Relaxed structures from a DFT study of an Al vacancy near the interface of Si3N4 on the polar faces of Al0.25Ga0.75N

They can include metastable forms and reference structures, such as a clean host or a free molecule. Learned potentials proposed many of the starting structures, and made any amorphous part.

A periodic cell (Al39Ga110H42N292Si100, charge -1, net moment 2 μB), relaxed in HSE06:
583
Lattice="11.0371 11.4701 0 -11.9201 11.4701 0 -0.3003 -0.2072 23.7841" pbc="T T T"
H -4.198 10.327 0.022
H 7.529 10.245 0.054
N 0.032 6.676 0.512
N -1.73 12.685 0.472
N -0.401 18.117 0.537
N -2.316 4.411 0.671
N -2.751 15.892 0.678
N 0.753 3.668 0.805
N -0.92 9.7 0.831
N -7.167 11.061 0.762
N 4.315 11.073 0.768
N 9.562 12.572 0.808
N -4.951 13.452 0.804
N 6.541 13.456 0.842
N -8.172 14.108 0.845
N 3.381 14.187 0.836
N 0.302 15.003 0.837
N -5.844 16.478 0.78
N 5.642 16.496 0.773
N -3.173 7.38 0.92
N -6.229 8.032 0.923
N 5.244 8.03 0.926
N 2.125 8.905 0.85
N -3.59 18.855 0.941
N 1.687 20.365 0.864
N -1.284 21.226 0.915
N 3.103 5.796 0.985
N -4.014 10.428 1.008
N 1.195 11.892 0.96
N 2.656 17.275 0.973
N 7.498 10.383 1.054
Ga -3.203 13.976 1.243
Ga -1.332 7.866 1.324
Al -2.236 10.978 1.319
Ga 2.504 4.071 1.448
Ga -0.519 4.863 1.399
Ga -3.643 5.584 1.445
Ga 1.783 7.038 1.362
Al 0.837 10.192 1.425
Ga -5.414 11.744 1.42
Ga 6.12 11.728 1.417
Ga -8.807 12.243 1.43
Ga 2.925 12.36 1.438
Al -0.041 13.154 1.355
Ga 8.25 14.04 1.351
Ga -6.3 14.622 1.402
Ga 5.23 14.662 1.416
Ga -0.976 16.351 1.398
Ga -4.096 17.043 1.45
Ga 1.349 18.525 1.387
Ga -1.741 19.357 1.359
Al 4.753 6.254 1.47
Ga -4.489 8.637 1.547
Ga -7.564 9.334 1.497
Ga 3.9 9.324 1.498
Al -10.528 10.277 1.493
Ga 2.13 15.566 1.465
Al 4.321 17.737 1.466
Ga 6.974 8.607 1.572
Al 9.238 10.863 1.561
N -2.256 10.941 3.237
N -0.529 4.846 3.322
N -1.378 7.844 3.291
N 0.858 10.079 3.332
N -0.089 13.228 3.272
N -3.136 13.988 3.252
N 8.335 13.987 3.319
N -0.96 16.318 3.311
N -1.811 19.315 3.317
N 2.567 4.055 3.409
N -3.657 5.546 3.371
N 4.824 6.325 3.388
N 1.724 7.113 3.371
N -7.578 9.317 3.426
N 3.895 9.318 3.425
N 9.208 10.893 3.397
N -5.401 11.673 3.372
N 6.088 11.66 3.379
N -8.451 12.414 3.389
N 3.051 12.423 3.386
N -6.275 14.784 3.359
N 5.211 14.789 3.374
N 2.127 15.523 3.411
N -4.099 17.017 3.373
N 4.383 17.796 3.385
N 1.291 18.584 3.384
N 0.431 21.564 3.375
N 0.39 1.706 3.49
N -4.53 8.614 3.455
N 6.938 8.599 3.478
Ga 0.796 3.47 3.943
Al 3.028 5.816 3.908
Ga -0.937 9.645 3.927
Ga 1.241 11.916 3.915
Ga -1.83 12.714 3.938
Ga -4.937 13.481 3.922
Al 2.599 17.298 3.927
Ga -1.336 1.251 3.975
Ga -2.27 4.291 3.978
Ga -0.037 6.595 3.991
Ga -3.146 7.341 3.976
Al -6.262 8.079 4.018
Al 5.205 8.066 4.028
Al 2.132 8.847 3.995
Ga -4.033 10.438 3.967
Ga 7.426 10.415 4.036
Ga 4.343 11.138 4.038
Ga -7.151 11.153 4.028
Ga -10.239 11.943 4.018
Ga 6.549 13.472 3.953
Ga -8.048 14.213 3.974
Ga 3.456 14.223 3.997
Ga 0.355 14.99 3.967
Ga -2.724 15.755 3.952
Al -5.843 16.516 3.975
Al 5.647 16.523 3.983
Ga -0.473 18.074 4.005
Ga -3.589 18.808 3.992
Al 1.706 20.327 4.014
Ga -1.346 21.107 4.001
N 2.997 5.843 5.848
N 0.775 3.56 5.95
N -2.233 4.301 5.928
N -0.036 6.562 5.948
N -3.145 7.359 5.915
N -6.285 8.124 5.899
N 5.186 8.124 5.907
N -9.31 8.841 5.916
N 2.161 8.851 5.9
N -0.946 9.651 5.881
N -4.055 10.453 5.922
N 1.249 11.93 5.891
N -1.826 12.697 5.893
N -4.934 13.425 5.9
N 6.531 13.42 5.925
N -8.029 14.214 5.933
N 3.446 14.217 5.938
N 0.329 15.011 5.923
N -2.67 15.767 5.903
N -5.814 16.507 5.863
N 5.664 16.509 5.869
N 2.557 17.306 5.855
N -3.585 18.825 5.929
N -1.373 21.108 5.939
N 7.405 10.441 5.973
N -7.106 11.125 5.989
N 4.362 11.125 5.992
N -10.205 11.905 5.987
N 9.63 12.689 5.957
N -0.473 18.021 5.954
Ga 0.382 1.742 6.542
Ga -2.725 2.494 6.532
Ga 2.561 4.047 6.517
Al -0.492 4.8 6.531
Ga -3.606 5.557 6.505
Ga -6.705 6.317 6.518
Ga 4.764 6.311 6.513
Al 1.719 7.088 6.486
Ga -1.366 7.871 6.531
Ga -4.501 8.642 6.503
Ga 6.967 8.63 6.525
Al -7.58 9.364 6.527
Al 3.889 9.36 6.527
Ga 0.829 10.143 6.543
Ga -2.269 10.915 6.539
Al -5.374 11.68 6.528
Ga -3.164 13.965 6.509
Ga -6.261 14.722 6.527
Ga 5.221 14.726 6.54
Ga 2.123 15.517 6.525
Al -0.94 16.266 6.528
Ga -4.052 17.021 6.5
Al 1.282 18.557 6.498
Ga -10.635 10.133 6.594
Ga 9.207 10.913 6.568
Al 6.095 11.679 6.555
Ga -8.455 12.433 6.588
Ga 3.006 12.43 6.566
Ga -0.06 13.204 6.555
Ga -1.808 19.332 6.556
N -0.492 4.794 8.432
N -3.657 5.555 8.441
N 1.725 7.094 8.381
N -4.533 8.624 8.45
N -7.553 9.325 8.419
N 3.919 9.326 8.419
N -5.381 11.682 8.436
N -0.931 16.254 8.424
N -4.094 17.018 8.437
N 1.285 18.556 8.389
N 0.417 1.698 8.542
N -2.732 2.503 8.478
N 2.615 4.005 8.489
N -6.654 6.312 8.479
N 4.825 6.311 8.477
N -1.375 7.911 8.476
N 6.942 8.616 8.467
N 0.844 10.189 8.519
N -2.267 10.913 8.493
N 9.208 10.903 8.522
N 6.087 11.683 8.456
N 2.977 12.468 8.53
N -0.027 13.167 8.527
N -3.163 13.968 8.454
N -6.288 14.75 8.491
N 5.183 14.753 8.5
N 2.166 15.473 8.487
N -1.817 19.369 8.495
N -10.63 10.177 8.56
N -8.486 12.469 8.551
Ga -2.282 4.312 9.031
Ga -0.04 6.602 9.024
Ga -3.165 7.359 9.016
Al -6.254 8.086 9.028
Al 5.217 8.083 9.031
Ga -2.724 15.775 9.028
Al -5.816 16.498 9.047
Ga -0.479 18.065 9.031
Ga -3.61 18.821 9.024
Ga -1.389 1.234 9.106
Ga 0.843 3.512 9.123
Al -5.374 5.031 9.054
Ga 3.018 5.81 9.086
Ga -9.318 8.846 9.118
Ga 2.15 8.853 9.107
Ga -4.051 10.406 9.081
Ga 7.422 10.403 9.093
Ga -7.164 11.129 9.069
Ga 4.303 11.129 9.071
Ga -1.834 12.702 9.106
Ga -4.941 13.466 9.087
Ga 6.533 13.468 9.1
Al -8.021 14.228 9.106
Al 3.452 14.224 9.106
Ga 0.399 14.98 9.131
Ga 2.581 17.278 9.092
Ga -0.921 9.691 9.186
Al -10.201 11.925 9.17
Al 1.272 11.92 9.166
Ga -1.363 21.155 9.205
N -5.351 4.997 10.949
N -3.135 7.379 10.925
N -6.263 8.079 10.917
N 5.207 8.084 10.918
N -5.793 16.468 10.942
N -3.579 18.846 10.932
N -2.284 4.316 10.955
N 2.963 5.843 11.035
N -0.018 6.643 10.95
N -4.045 10.407 11.046
N -7.21 11.039 11.011
N 4.259 11.044 11.011
N -8.015 14.235 11.007
N 3.458 14.231 11.007
N -2.726 15.779 10.952
N 2.525 17.305 11.04
N -0.459 18.104 10.955
N -1.413 1.293 11.055
N 0.821 3.498 11.13
N -9.293 8.793 11.08
N 2.174 8.805 11.077
N 7.425 10.407 11.056
N -10.228 11.922 11.102
N 1.242 11.919 11.09
N -1.852 12.762 11.05
N -4.881 13.447 11.06
N 6.59 13.447 11.07
N 0.377 14.962 11.129
N -0.922 9.753 11.208
N -1.362 21.219 11.222
Ga -0.509 4.864 11.52
Ga 4.781 6.269 11.549
Ga -0.954 16.329 11.525
Al 0.352 1.71 11.64
Al -2.695 2.579 11.566
Ga -3.617 5.619 11.581
Ga -6.695 6.268 11.558
Ga -1.38 7.898 11.599
Ga -4.493 8.593 11.563
Ga 6.98 8.592 11.563
Al -7.548 9.257 11.603
Al 3.921 9.262 11.599
Ga -5.451 11.633 11.588
Ga 6.019 11.635 11.595
Al -0.09 13.175 11.646
Al -3.135 14.045 11.574
Ga -6.248 14.697 11.624
Ga 5.224 14.697 11.63
Ga -4.062 17.084 11.58
Ga -1.823 19.364 11.605
Al 1.669 7.071 11.673
Ga 9.129 11.025 11.748
Ga -8.438 12.435 11.704
Ga 3.029 12.433 11.708
Al 1.228 18.533 11.676
Ga 2.604 4.058 11.776
Ga -2.346 11.024 11.751
Ga 2.16 15.523 11.782
Ga -10.528 10.111 11.852
Ga 0.939 10.115 11.863
H 0.223 1.525 13.221
H -0.207 12.978 13.225
H -8.167 12.602 13.289
H 3.256 12.592 13.29
N -2.551 2.951 13.37
N 5.013 6.107 13.444
N 6.974 8.275 13.45
N -5.815 11.488 13.42
N 5.646 11.497 13.428
N -2.974 14.413 13.38
N -0.682 5.2 13.45
N -3.4 5.771 13.497
N -6.466 6.097 13.456
N 1.39 7.157 13.547
N -1.488 7.815 13.492
N -4.497 8.275 13.45
N -1.127 16.662 13.452
N -3.848 17.231 13.495
N 0.947 18.615 13.549
N -1.935 19.272 13.496
N -7.409 8.672 13.552
N 4.05 8.689 13.552
N 2.959 4.286 13.651
N -6.338 14.612 13.724
N 5.124 14.609 13.738
N 2.502 15.751 13.66
N -9.863 9.819 13.781
N 1.566 9.834 13.816
N -2.894 11.474 13.805
N 8.569 11.476 13.796
H -0.013 4.539 13.868
Si -2.327 4.565 13.921
H -7.211 9.606 13.943
H 4.257 9.622 13.941
H -5.367 14.865 13.938
H 6.095 14.865 13.947
Si -2.77 16.031 13.927
H -0.464 15.996 13.876
Si -3.082 7.412 14.005
Si -5.983 7.605 14.041
Si 5.482 7.616 14.034
Si -3.533 18.873 14.001
Si -0.217 6.841 14.11
Si -0.661 18.301 14.111
Si -7.36 16.126 14.203
Si 4.102 16.122 14.217
H 0.471 2.669 14.276
Si 2.377 8.349 14.313
H 9.317 10.985 14.336
H 0.005 14.121 14.312
Si 1.953 19.8 14.302
H -2.155 10.982 14.358
Si -6.307 12.822 14.439
Si -4.517 11.195 14.486
Si 6.951 11.198 14.485
Si 5.167 12.829 14.456
Si 8.397 13.198 14.544
Si -3.075 13.195 14.563
N 0.576 3.39 14.999
N 0.108 14.862 15.015
Si 2.192 3.915 15.119
Si -10.535 10.602 15.063
Si 0.896 10.61 15.111
N -4.654 12.861 15.142
N 6.823 12.865 15.147
Si 1.726 15.381 15.127
N -10.35 12.275 15.32
N 1.084 12.282 15.38
N -1.209 22.118 15.441
N -0.806 10.659 15.534
N -2.272 4.308 15.588
N -2.722 15.785 15.595
N -1.357 1.839 15.711
N 5.677 7.664 15.744
N -3.011 7.861 15.711
N -8.527 14.228 15.695
N 2.921 14.223 15.71
N -3.468 19.32 15.706
N -5.783 7.654 15.752
N -4.885 10.184 15.786
N 6.584 10.187 15.784
N -7.246 11.951 15.76
N 4.215 11.958 15.77
N -1.821 13.311 15.766
N -0.384 6.795 15.862
N -7.202 16.322 15.932
N 4.248 16.317 15.948
N -0.839 18.249 15.861
Si -0.063 0.811 16.033
Si -0.849 3.458 16.001
N -8.663 8.037 15.996
N 2.801 8.055 16.006
Si -1.31 14.932 16.03
Si -0.538 12.286 16.137
Si -8.873 12.663 16.117
Si 2.579 12.662 16.145
H -2.421 5.104 16.192
H -2.894 16.575 16.201
N 1.958 5.259 16.253
Si -4.441 8.595 16.288
Si 7.025 8.592 16.278
N 1.493 16.729 16.254
Si -1.67 7.588 16.745
Si -7.1 7.934 16.741
Si 4.368 7.944 16.744
N -10.182 10.023 16.706
N 1.28 10.033 16.75
Si -2.123 19.049 16.735
Si -6.202 10.877 16.773
Si 5.261 10.878 16.771
Si -7.357 14.831 16.824
Si 4.081 14.829 16.844
H -5.483 13.528 16.921
H 5.96 13.542 16.921
Si 3.457 5.408 17.046
Si 0.497 5.757 16.997
Si 0.038 17.223 17.006
Si 2.986 16.878 17.054
Si -0.802 21.669 17.069
Si -0.369 10.209 17.154
N -0.409 4.226 17.439
Si -8.967 9.164 17.425
Si 2.504 9.171 17.446
N -7.237 9.583 17.36
N 4.235 9.589 17.372
N -0.864 15.692 17.471
N -6.208 13.846 17.569
N 5.241 13.851 17.579
N -0.123 0.326 17.742
H -4.675 6.077 17.691
H -5.12 17.537 17.72
N -1.612 20.397 17.74
N -1.181 8.922 17.788
N -9.323 12.846 17.755
N 2.143 12.842 17.79
N -2.079 6.436 17.936
N 4.064 6.716 17.947
N -0.589 11.796 17.861
N -2.528 17.915 17.944
N 3.606 18.183 17.949
N 3.535 4.023 18.046
N -4.399 8.779 18.002
N 7.069 8.776 17.991
N -5.081 11.604 18.03
N 6.386 11.609 18.017
N 3.042 15.491 18.061
H -9.868 12.109 18.17
H 1.587 12.105 18.195
H 8.286 13.651 18.323
N 0.601 6.752 18.433
N 0.153 18.228 18.433
Si -3.554 6.013 18.645
H -3.204 13.632 18.578
Si -4.115 10.373 18.728
Si 7.36 10.376 18.698
Si -3.994 17.484 18.667
N -1.876 2.226 18.834
Si -9.202 14.216 18.767
Si 2.223 14.216 18.799
Si -1.444 3.913 18.856
Si -1.867 15.377 18.912
Si -6.03 12.772 19.011
Si 5.453 12.768 19.004
N -2.275 13.695 18.98
Si -1.118 0.716 19.091
N -3.144 4.445 19.187
Si -0.912 6.515 19.224
N -9.371 8.852 19.161
N 2.103 8.857 19.18
N -3.569 15.922 19.216
Si -1.359 18.004 19.227
N -2.504 10.683 19.349
N 8.984 10.701 19.251
Si -1.562 12.167 19.277
Si -1.808 20.797 19.436
Si -1.376 9.304 19.488
Si -4.978 8.135 19.566
Si 6.495 8.146 19.559
Si 4.27 6.29 19.673
Si 3.824 17.763 19.669
N 1.363 3.069 19.789
Si 1.598 7.274 19.782
N -6.93 11.398 19.802
N 4.531 11.426 19.803
N 0.851 14.517 19.829
Si 1.154 18.75 19.776
N -0.558 4.968 19.899
N -8.049 13.744 19.93
N -0.995 16.47 19.933
N 3.365 13.778 19.98
N -6.504 16.383 20.047
N 4.964 16.387 20.024
N 2.566 5.878 20.111
N -3.986 6.87 20.098
N -6.586 7.935 20.112
N 4.891 7.945 20.115
N 6.641 9.777 20.145
N 2.112 17.347 20.124
N -4.423 18.365 20.112
N -2.029 19.285 20.148
N -1.588 7.779 20.163
N -4.834 9.759 20.167
N -5.509 13.965 20.234
N 5.948 13.969 20.229
Si -4.395 4.083 20.288
N -9.765 11.802 20.316
Si -4.822 15.541 20.308
N -0.031 9.899 20.437
Si -9.755 10.077 20.393
Si 1.713 10.073 20.422
N 1.688 11.802 20.36
N -0.467 21.391 20.391
Si 1.122 4.669 20.451
Si 0.676 16.146 20.471
Si -6.694 9.746 20.646
Si 4.78 9.761 20.641
Si -8.135 12.194 20.644
Si -7.022 14.834 20.631
Si 4.441 14.849 20.62
N -0.465 1.012 20.733
Si 3.322 12.214 20.655
Si 1.158 1.638 20.824
Si 0.678 13.083 20.909
H -0.82 22.228 20.86
H -0.39 10.709 20.955
N -0.938 12.417 21
Si -2.786 7.375 21.322
H 0.14 8.21 21.344
Si -3.225 18.901 21.319
H -0.307 19.71 21.335
N 0.69 7.354 21.383
N 0.241 18.853 21.388
N -8.344 9.893 21.501
N 3.142 9.906 21.511
Si 7.253 10.151 21.735
Si -4.218 10.093 21.767
N 7.917 11.835 21.836
H 7.101 12.444 21.923
Si -1.65 1.332 21.968
N -4.161 4.347 22.027
N -3.551 11.752 22.02
N -4.586 15.81 22.046
N 0.753 4.802 22.142
N -1.944 6.027 22.203
N -3.279 8.746 22.172
N 8.216 8.82 22.164
N -5.95 10.147 22.244
N 5.536 10.188 22.233
N 0.321 16.317 22.184
N -2.385 17.536 22.212
N -1.434 3.05 22.297
H -4.359 12.297 22.336
N -7.861 12.4 22.319
N 3.616 12.422 22.333
N -7.436 15.088 22.283
N 4.05 15.123 22.272
N 1.636 2.252 22.369
H -6.051 6.146 22.407
H 5.426 6.123 22.411
Si -2.119 12.737 22.381
N 1.215 13.781 22.396
N -1.821 14.523 22.38
Si -0.166 6.221 22.493
Si -0.617 17.731 22.494
Si -2.547 4.407 22.675
Si -2.974 15.899 22.691
Si -7.427 10.823 22.81
Si 4.055 10.842 22.804
Si -6.185 16.206 22.813
Si 5.303 16.229 22.803
Si 0.36 3.327 22.937
Si -8.541 13.846 22.912
Si 2.968 13.891 22.901
Si -0.085 14.835 22.897
N -1.02 0.863 23.581
H 1.89 8.686 23.615
H -1.263 9.47 23.593
H 1.447 20.158 23.628
H -3.528 7.331 23.694
H -6.502 7.877 23.689
H 4.978 7.866 23.691
H -3.947 18.796 23.715
H -1.681 21.059 23.682
